First-principles data

Si(100)-(2×1), with one H on each dimer atom, band of the symmetric B-Cl stretch of Cl bonded to B (mixed with the motion of the slab's own bonds; Si-B stretch of B bonded to two Cl and Si; one mode per cell) at the reacting site after the step Si-H* + BCl3 → Si-BCl2* + HCl, 1.2 nm² cell / r2SCAN+rVV10 (remark: not checked against measurements; this method's intensities are noisy on Si and Ge, and weak ones by twofold or more; the product may have lower forms; less sure, as it couples to atoms that were held) / infrared intensity per cell for polarization perpendicular to the surface: 3.2 km/mol
a-SiO2 terminated by OH at an areal density of 4.1 nm⁻², band of the antisymmetric Si-Cl stretch of Cl bonded to Si (mixed with the skeletal bend at Si bonded to three Cl and O; the lower in wavenumber of 2 such; one mode per cell) at the reacting site after the step O-H* + SiCl4 → O-SiCl3* + HCl, cell covering 1.5 square nanometres / DFT-PBEsol (remark: not checked against measurements; one small patch, and a learned potential made the glass; the product may have lower forms; rough, from few k-points) / infrared intensity per cell, sum of the two in-plane polarizations: 92 km/mol
hydroxylated α-Al2O3(0001) (15.3 bridging OH/nm²), band of the symmetric Si-C stretch of CH3 bonded to Si (one mode per cell) at the reacting site after the step O-H* + SiMe3(NMe2) → O-SiMe3* + HNMe2, cell covering 1.4 square nanometres / rev-vdW-DF2 (remark: not checked against measurements; the product may have lower forms) / infrared intensity per cell for polarization perpendicular to the surface: 1.8 km/mol
β-Si3N4(0001) covered with NH2 (6.0 nm⁻²) and NH (6.0 nm⁻²), band of the Si-N stretch of NH bonded to Hf and Si (2 modes per cell) at the reacting site after the step N-H* + Hf(NEtMe)4 → N-Hf(NEtMe)3* + HNEtMe, cell covering 1.5 square nanometres / r2SCAN+rVV10 (remark: not checked against measurements; the product may have lower forms) / infrared intensity per cell for polarization perpendicular to the surface: 100 km/mol
(-111) facet of monoclinic HfO2 hydroxylated to 2.3 terminal and 2.3 bridging OH sites per nm², band of the O-C stretch of CH3 bonded to O (the lower in wavenumber of 2 such; 2 modes per cell) at the reacting site after the step O-H* + Hf(OMe)4 → O-Hf(OMe)3* + MeOH, cell covering 1.3 square nanometres / DFT-PBEsol (remark: not checked against measurements; the product may have lower forms) / infrared intensity per cell for polarization perpendicular to the surface: 21 km/mol
Ge(100)-(2×1), with one OH and one H on each dimer, and every OH on the same side of the row, band of the antisymmetric deformation of CH3 bonded to N (mixed with the antisymmetric deformation of CH3 bonded to C; scissor of CH2 bonded to C and N; 6 modes per cell) at the reacting site after the step O-H* + Hf(NEtMe)4 → O-Hf(NEtMe)3* + HNEtMe, 1.3 nm² cell / rev-vdW-DF2 (remark: not checked against measurements; the product may have lower forms) / infrared intensity per cell for polarization perpendicular to the surface: 11 km/mol
AlN(10-10) fully covered with Al–NH2 and N–H groups (one adsorbate per top-layer Al or N), band of the Mo-N stretch of NH bonded to Al and Mo (mixed with the Al-N stretch of NH bonded to Al and Mo; bend of NH bonded to Al and Mo; one mode per cell) at the reacting site after the step N-H* + MoO2Cl2 → N-MoO2Cl* + HCl, cell covering 0.9 square nanometres / DFT-PBEsol (remark: not checked against measurements; the product may have lower forms) / infrared intensity per cell for polarization perpendicular to the surface: 42 km/mol
hydroxylated bixbyite In2O3(111), with 3.4 bridging OH per nm², band of the O-H stretch of OH bonded to two In (one mode per cell) at the reacting site before the step O-H* + SiMe3(NMe2) → O-SiMe3* + HNMe2, 1.8 nm² cell / r2SCAN+rVV10 (remark: not checked against measurements) / infrared intensity per cell for polarization perpendicular to the surface: 11 km/mol
clean Si0.75Ge0.25(001)-2×1, band of the antisymmetric stretch of H bonded to two Si (one mode per cell) at the reacting site after the step Si2H6(g) → Si2H5* + H* (at the two atoms of one dimer (bare Si and bare Si)), cell covering 2.4 square nanometres / r2SCAN+rVV10 (remark: not checked against measurements; this method's intensities are noisy on Si and Ge, and weak ones by twofold or more; the product may have lower forms) / infrared intensity per cell for polarization perpendicular to the surface: 96 km/mol